{"formula": "ordered GeTe0.25Se0.75", "sg": "R3m", "xc": "DFT (LDA)", "energy of formation [eV/atom]": -0.2}
{"formula": "ZrCrN2", "sg": "R-3m", "xc": "DFT (PBEsol)", "energy of formation [eV/atom]": -1.2}
{"formula": "IrHf2VO8", "sg": "Cmm2", "xc": "DFT (r2SCAN)", "energy of formation [eV/atom]": -2.8}
{"formula": "ScAlP2", "sg": "P3m1", "xc": "PET-OMAD-S (machine-learned potential)", "energy of formation [eV/atom]": -0.7}